Computed values

With transition-state theory on rev-vdW-DF2//r2SCAN+rVV10, we obtain for the reaction N-AlEt2* + N2H4 → N-AlEt(NHNH2)* + C2H6 (co-reactant's ligand exchange; following N-H* + AlEt3 → N-AlEt2* + C2H6; the grafted Al is bonded to one N and two NH2 of the surface) on β-Si3N4(0001) with respective NH2 and NH surface densities of 6.0 and 6.0 nm⁻² (in-plane supercell area of 1.50 nm²) (remark: r2SCAN+rVV10 missed its lab check on barriers; a higher saddle may lie on the way) a log10(k_f/s⁻¹) at 100 °C starting from the adsorbed pre-reaction complex of -6.0, a log10(k_f/s⁻¹) at 200 °C starting from the adsorbed pre-reaction complex of -2.0, a log10(k_f/s⁻¹) at 300 °C starting from the adsorbed pre-reaction complex of 0.6 and a log10(k_f/s⁻¹) at 400 °C starting from the adsorbed pre-reaction complex of 2.4.
With HSE06, we obtain for Si on La's site next to interstitial O in hexagonal La2O3 (P-3m1) (charge +2, spin 1/2, about Cs symmetry, nucleus: O with 4 La at 2.34 to 2.41 Å and 1 O at 2.58 Å, 2.58 Å from the atom with the most spin) an integrated p spin density inside the atomic PAW sphere of 0.028 electrons.
Calculations on N on P's site next to a vacancy of P in zinc-blende GaP (F-43m) (charge 0, spin 1/2, about C1 symmetry, nucleus: Ga with 3 P at 2.38 to 2.48 Å, 3.94 Å from the atom with the most spin) with HSE06 (remark: this charge is never the stable one; the isotropic part lacks core polarization) yield a Fermi contact term for ⁶⁹Ga of 501 MHz and an axial hyperfine coupling constant b of ⁶⁹Ga (with A∥ = a + 2b) of 14.3 MHz.
Calculations on the reaction O-GaEt2* + H2O2 → O-GaEt(OOH)* + C2H6 (co-reactant's ligand exchange; following O-H* + GaEt3 → O-GaEt2* + C2H6; the grafted Ga is bonded to one O and one OH of the surface) on α-cristobalite SiO2(101) slab with 4.9 single Si–OH groups per square nanometer of surface (in-plane supercell area of 1.63 nm²) with RPBE//r2SCAN+rVV10 (remark: not checked against measurements) yield a final-state energy with the by-product desorbed, referenced to the isolated reactants of -0.99 eV, an energy of the separated products relative to the separated reactants for the best site identified of -1.29 eV, an energy of the adsorbed products relative to the separated reactants, prior to desorption of -0.56 eV and a desorption energy of the gas-phase product of -0.42 eV.
With RPBE, we obtain for interstitial N next to a vacancy of Al in Al2Ti (Cmmm) (vacancy on the 2d Al site, in a hole beside the vacant site, with the a axis shorter than b) (remark: not checked against measurements) a formation energy relative to the most stable N site in the extreme Al-rich limit, where a native defect has zero formation energy of 1.69 eV, a formation energy relative to the most stable N site in the extreme Ti-rich limit, where a native defect has zero formation energy of 0.99 eV and an E_f − E_f,min for N sites at mid-range chemical potentials of 1.34 eV.
Calculations on HCOOH on Ir(111) with 1.9 preadsorbed MeCp ligands per nm² (in-plane cell area 1.61 nm²) with rev-vdW-DF2 (remark: this method missed its lab check on clean surfaces) yield an E_ads (negative if bound) of -0.61 eV.
Calculations on an Ge atom dissolved interstitially in amorphous SiBCN with 8% H content (E_F halfway between the valence and conduction band edges) with r2SCAN+rVV10 on r2SCAN geometries (remark: not checked against measurements; the glass is a bond-switching model; no lower charge was tried; the guest binds to a flaw of the glass in some cells) yield a q of the most stable charge state of 0.00 e.
With r2SCAN, we obtain for an O atom (bonded to 1 In and 3 Zn; 2.48 Å from the defect) at an O vacancy holding one H (charge -1; as H on metal; the missing O was bonded to 5 Zn; nearest metals Zn at 1.8 Å, Zn at 1.9 Å, Zn at 2.1 Å, Zn at 2.2 Å and Zn at 2.3 Å) in amorphous ternary oxide containing indium and zinc in a mole ratio of 1 to 2 (remark: not checked against measurements; a learned potential made the glass; it may ionize in a larger cell; metals trap two of the electrons, and in HSE06 such forms are almost never as stable as charge +1; without the cell's charged background, about 0.2 eV higher per unit of positive charge; with the core hole its sign may differ) an initial-state O 1s core-level binding energy shift relative to the O average in the defect-free film of 0.06 eV and a defect-induced initial-state shift in the O 1s binding energy of the same atom of -0.23 eV.
Calculations on a Si atom (in Cl5Si2; bonded to 3 Cl and Si) of reacted Si2Cl6 (split into Cl5Si2 (on Ge) and Cl (on Ge)) on pristine p(2×2)-reconstructed Ge(100) with buckled dimers (adsorption density 0.78 nm⁻²) with PBEsol ΔSCF on r2SCAN+rVV10 geometries (remark: not checked against measurements; other products may be lower) yield a BE(Si 2p3/2) − BE(Si 2p3/2, Si bonded to 3 Cl and Si in Si2Cl6 gas) of -1.69 eV.
With r2SCAN with half a core hole, we obtain for an O atom (neighbours Ga at 1.95 Å (which has 4 O), Ga at 1.95 Å (4 O), Ga at 1.97 Å (3 O), Zn at 2.20 Å (4 O); 2.59 Å from the defect) at an O vacancy (charge 0; the missing O was bonded to 2 Ga and 2 Zn; nearest metals Ga at 1.6 Å, Ga at 1.7 Å, Zn at 2.6 Å, Zn at 2.8 Å and Zn at 3.3 Å) in amorphous ternary oxide containing gallium and zinc in a mole ratio of 1 to 2 (1 eV broadening, energies calibrated against the measured ZnO peak) (remark: such values missed their lab check; a learned potential made the glass; includes a lasting rearrangement of the glass) an O K-edge absorption threshold (taken at a cross-section of 0.25 Mb) of 533.29 eV, an O K-edge XAS centroid (528–548 eV) of 538.80 eV and an E_peak of the O K-edge absorption (single peak) of 536.1 eV.
With rev-vdW-DF2, we obtain for the reaction TaH2(NH3)Cp2* → TaH2(NH2)Cp2* + H* on N-terminated ε-TaN(10-11) (remark: this method missed its lab check; an adsorbate's ring lies on the surface, and has nearly left its metal; the saddle is mainly another motion than the bond's breaking) an activation energy from the adsorbed reactant of 1.51 eV.
Calculations on La dopant on the Hf site at the 180° (010) domain wall in orthorhombic Pca2_1 HfO2 (with the tetragonal pattern reversed and the polar layers in register, which is locally Pbca, at +1% biaxial strain across the polar axis, charge -1, defect at (0, 0, 0) of the non-polar parent's cell, one defect per 53 Å² of wall, wall moving with oxygen crossing the cation plane) with PBEsol on r2SCAN+rVV10 geometries (remark: not checked against measurements; uncorrected for its images' field, which can attract the wall) yield an E_b (wall step through the defect, easier direction) of 0.816 eV, a domain-wall step barrier through the defect, harder direction of 0.888 eV, an overall DW propagation barrier across the defect site (easier direction) of 0.937 eV and an overall energy barrier for the domain wall to pass the defect, harder direction of 1.017 eV.
With r2SCAN+rVV10, we obtain for GaN in the flat-layer P6_3/mmc-type hexagonal structure (planarity imposed), with Ca on 8.33% and Hf on 8.33% of cation sites (film constrained in plane to the (0001) net of the wurtzite phase, equibiaxial strain -2%, alloy modeled by one Ga40Ca4Hf4N48 SQS) an effective coordination number of gallium of 3.1, an average bond length l_av of Ga of 1.840 Å, an effective coordination number of calcium of 4.0, an average bond length l_av of Ca of 2.187 Å, an effective coordination number of hafnium of 4.0 and an average bond length l_av of Hf of 2.022 Å.
With r2SCAN, we obtain for B on Si's site next to a vacancy of O in HfSiO4 (I41/amd) (charge +1, Cs symmetry, local vibrational mode: the highest of 3) (remark: its lab check passed, but had no case like this) an ω_harm of 1240 cm^-1, a mode wavenumber in the harmonic approximation (defect B as B-10 rather than B-11) of 1283 cm^-1 and a ¹⁸O-labelled mode wavenumber in the harmonic approximation (label replacing one ¹⁶O at 1.39 Å from the B of the defect) of 1232 cm^-1.
With HSE06, we obtain for Li and Zr co-doped wurtzite GaN (8.33% and 16.7% of cation sites, respectively) (σ = 0, monodomain, single SQS configuration, Ga36Zr8Li4N48) (remark: not checked against measurements) a piezoelectric tensor component e33 of 1.68 C m⁻², a piezoelectric tensor component e31 of -0.39 C m⁻², a piezoelectric tensor component e15 of -0.28 C m⁻² and a clamped-film piezoelectric coefficient e31,f of -1.09 C m⁻².
Calculations on the Sc_Hf-Al_Hf associate in HZO (Pc) (polar orthorhombic phase, Hf and Zr in alternate (001) planes, charge -1, spin 1/2, about C1 symmetry, nucleus: O with 1 Al at 1.91 Å, 1 Zr at 2.33 Å and 1 Sc at 2.58 Å, with the most spin) with PBEsol on HSE06 geometries (remark: this charge is never the stable one) yield a ¹⁷O hyperfine coupling (A_xx + A_yy + A_zz)/3 of -27.2 MHz, a ¹⁷O dipolar hyperfine coupling T (A∥ = a_iso + 2T) of -92.2 MHz, a ¹⁷O NQCC of -9.28 MHz and a ∫(ρ↑ − ρ↓) dV over the atom's Voronoi cell of 0.615 electrons.
With r2SCAN ΔSCF, we obtain for an O atom (neighbours Ga at 1.84 Å (which has 4 O), Ga at 1.89 Å (5 O), Ga at 1.97 Å (5 O); H at 2.25 Å; 2.24 Å from the defect) at interstitial H (charge -1; as H on metal; nearest metals Ga at 1.5 Å, Ga at 2.4 Å, Ga at 3.1 Å, Ga at 3.2 Å and Ga at 3.3 Å) in Ga2O3 in the amorphous state (remark: not checked against measurements; a learned potential made the glass; usually not the lowest form at this charge; without the cell's charged background, about 0.2 eV higher per unit of positive charge) a core-electron binding energy shift ΔCEBE of O 1s from the O mean in the defect-free film of -0.62 eV.
With transition-state theory on ωB97M-V//r2SCAN+rVV10, we obtain for the reaction O-AlMe(OiPr)* + O3 → O-AlMe(OCMe2-OOOH)* (oxidant's insertion; following O-H* + AlMe2(OiPr) → O-AlMe(OiPr)* + CH4; the grafted Al is bonded to one O and one OH of the surface) on α-Al2O3(0001), hydroxylated, 15.3 bridging OH groups/nm² (A = 1.37 nm² per surface cell) (remark: not checked against measurements; a barrierless path may exist; a higher saddle may lie on the way; a lower path may exist; a spin crossing wasn't calculated; one determinant describes ozone poorly) a log10 r (r in s⁻¹ per free site), from the gas phase at 1 Torr and 300 °C of 1.3 and a log10 r (r in s⁻¹ per free site), from the gas phase at 1 Torr and 400 °C of 1.5.
With rev-vdW-DF2, we obtain for dmbd adsorbed on Al/Ru-terminated RuAl(110) (dmbd: 2,3-dimethylbutadiene) (remark: this method missed its lab check on binding energies) a free energy of adsorption with harmonic vibrational contributions at 200 °C and 10 Pa of -0.87 eV, a free energy of adsorption with harmonic vibrational contributions at 300 °C and 10 Pa of -0.58 eV and a free energy of adsorption with harmonic vibrational contributions at 400 °C and 10 Pa of -0.30 eV.
Calculations on gaseous FeI(CO) (name: carbonyliodoiron) with G0W0@ωB97X-D3(BJ)//ωB97X-D3(BJ) (remark: not checked against measurements) yield a binding energy of occupied level 7, counted from the highest, with levels of like energy grouped of 11.2 eV, a binding energy of occupied level 8, counted from the highest, with levels of like energy grouped of 12.3 eV, a binding energy of occupied level 9, counted from the highest, with levels of like energy grouped of 16.4 eV, a binding energy of occupied level 10, counted from the highest, with levels of like energy grouped of 16.5 eV, a binding energy of occupied level 11, counted from the highest, with levels of like energy grouped of 16.7 eV and a binding energy of occupied level 12, counted from the highest, with levels of like energy grouped of 19.8 eV.
With rev-vdW-DF2, we obtain for an ordered monolayer of the phosphonic acid C18H39O3P (R-PO(OH)2 → RPO3H* + ½ H2, R = octadecyl) on unfunctionalized NiAl(110) (areal density 4.33 nm⁻², 1-molecule supercell) a number of gauche torsions along the tails, N_g of 0 per cell, an average number of bonds between adsorbate and surface, N_b of 2 per molecule and an average O(molecule)–Al(surface) bond distance of 1.90 Å.
Calculations on I_As in luzonite-type Ga3AlAs4 (ordered phase of the alloy) with r2SCAN yield an iodine Bader net charge at a total defect charge of +2 of -0.53 e and an iodine Bader net charge at a total defect charge of 0 of -0.58 e.
With ωB97X-D3(BJ), we obtain for gaseous Co(acac)(C4H6) (name: (acetylacetonato)(butadiene)cobalt) a shortest center-to-ligand Co-O distance of 1.908 Å, a longest Co(center)–O(ligand) distance of 1.998 Å, a shortest center-to-ligand Co-C distance of 2.082 Å, a longest Co(center)–C(ligand) distance of 2.161 Å, a smallest C4H6-Co-O angle of 115 degrees and a largest C4H6-Co-O angle of 149 degrees.
Calculations on Ag_Ti in rutile titania (charge 0, spin 1/2, about D2h symmetry, nucleus: O with 2 Ti at 1.89 to 1.90 Å and 1 Ag at 2.09 Å, 2.09 Å from the atom with the most spin, mean of 2 alike) with HSE06 (remark: this charge is never the stable one) yield a ¹⁷O hyperfine coupling (A_xx + A_yy + A_zz)/3 of -91.7 MHz, a ¹⁷O dipolar hyperfine coupling T (A∥ = a_iso + 2T) of -26.6 MHz, a ¹⁷O NQCC of -4.94 MHz, a η_EFG of 0.38, a ∫(ρ↑ − ρ↓) dV over the atom's Voronoi cell of 0.171 electrons and an atomic s spin population ρ_s (PAW sphere) of 0.012 electrons.